Computed values

Crystal  Space group  Method  net magnetization [μ_B/atom]
Li3(SO4)Br  P4/nmm  r2SCAN meta-GGA  0.00